PBEsol predicts that Tm2Ni2Al in #71 has a lattice constant a of 4.066 Å, a lattice constant b of 5.265 Å, a lattice constant c of 8.316 Å, a density of 8.996 g/cm³, a mean distance to the nearest neighbour of 2.617 Å and a shortest distance between two atoms of 2.464 Å.
r2SCAN+rVV10 predicts that a (010)-oriented Ag2NiGaF8 surface in #65 (3.7 Å film) (remark: doubtful) has a spin polarisation near the Fermi level of 50.49 %.
MS0 gives the (10-11) surface of PtCu6 in R-3 (12.9 Å film) (remark: doubtful: it includes the strain energy of another functional's geometry) a surface energy of 1.8 J/m².
SOGGA predicts that AuSO4 in #82 (remark: doubtful: the average over energy may be far from the value at the Fermi level itself, and can even change the other way) has a density of states within about 0.4 eV of the Fermi level of 0.421 states/eV per atom.
HISS predicts that a (11-20)-oriented Hf2CSi surface in #194 (4.9 Å film) has a work function of 3.2 eV.
r2SCAN predicts that a (110)-oriented slab of Mn2Fe3Co2 (about 11 Å thick (on the ordered crystal's own axes)) (remark: doubtful: the cell isn't fully relaxed) has a net magnetic moment of 2.6 μB per atom.
r2SCAN gives a (0001)-oriented slab of La2Pt6Zn (about 12 Å thick (on the ordered crystal's own axes)) a density of states within about 0.2 eV of the Fermi level of 0.246 states/eV per atom.
r2SCAN+D4 gives ordered In0.2Ga0.8Sb in #44 an onset of strong absorption (10 per μm) of 1.547 eV, a reflectance at 589 nm of 42.85 %, a refractive index at 193 nm of 0.809 and an extinction coefficient at 193 nm of 2.295.